Within PBEsol, Hf₂Ta₂NbCN₄ (Cm) (remark: doubtful: the cell and its end members may not have kept one structure) is found to have an E_mix (ref. Hf₂Nb₃CN₄ and Hf₂Ta₃CN₄, both Cm) of -7.081 meV atom⁻¹.